DFT results

rhombohedral Ga2SbSe in R-3m was studied in DFT (PBEsol), where its DOS within ~0.2 eV of EF equals 0.365 states/eV per atom and its mean Fermi speed equals 9.979 10⁵ m/s.
Within r2SCAN meta-GGA, monoclinic AlCdN3Si in P21 (+3% biaxial (100) strain at constant perpendicular cell length) is found to have a theoretical Eg^dir of 2.903 eV.
tetragonal GaTiW2 in P4/mmm was studied in DFT (PBEsol), where its lowest zone-centre optic mode frequency (negative when imaginary) equals 148.5 cm-1.
orthorhombic CuRu3 in Pmmm was studied in DFT (PBEsol), where its νH equals 0.281, its polycrystalline longitudinal elastic wave velocity vl equals 6.514 km/s, its transverse elastic wave velocity in the polycrystal equals 3.598 km/s and its θD^el equals 508.5 K.
Within vdW-DF3-opt2, GeSi2 in P-3m1 is found to have a V/N of 21 A^3/atom.
rhombohedral AsIn6NP4 in R3 (+2% biaxial (0001) strain at constant perpendicular cell length) was studied in GFN1-xTB (tight binding), where its strain energy equals 8.467 meV/atom and its average in-plane stress (tensile positive) equals 2.614 GPa.
Within HSE06 hybrid DFT, rhombohedral B2S6SnTi in R-3 ((0001)-plane biaxial strain: +0.5%) is found to have a strain along the (0001) plane normal of -0.663 %.
rhombohedral C8PbSi7 in R3m was studied in LC-ωPBE+SOC, where its theoretical Eg^dir equals 6.592 eV.
Within DFT (PBEsol), tetragonal Ga2LaTi2 in I4/mmm (remark: without LO-TO splitting) is found to have a highest optical phonon frequency at Γ of 233 cm-1.
tetragonal Au2Cu3 in I4/mmm (pressurized to 3 GPa) was studied in PET-OMat-S (machine-learned potential) (remark: without LO-TO splitting), where its highest optical phonon frequency at Γ equals 205 cm-1.
Within DFT (PBEsol), rhombohedral VW4 in R-3m is found to have a room-temperature resistivity of 4 micro-ohm cm.
tetragonal La2SeSn in P4/mmm was studied in MACE-MPA-0 (machine-learned potential), where its VRH shear modulus G equals 29.87 GPa, its Young's modulus (Voigt–Reuss–Hill average) equals 75.82 GPa, its c11 equals 85.23 GPa, its c12 equals 55.99 GPa, its c13 equals 18.99 GPa and its c33 equals 134.7 GPa.